MACE-MPA-0 (machine-learned potential) run on In2PN in P-4m2 finished: lowest zone-center optical phonon frequency (negative if imaginary) = 77.79 cm-1
LDA run on Cu3Au-type PtNi₃ finished: lowest zone-center optical phonon frequency (negative if imaginary) = 162.8 cm-1
PBE+D3(BJ) run on HfPtS2Se2 in Pm, +3% shear strain between [010] and [100] finished: lowest zone-center optical phonon frequency (negative if imaginary) = 74.60 cm-1
LDA run on ScInN2 in R-3m finished: lowest zone-center optical phonon frequency (negative if imaginary) = 135.9 cm-1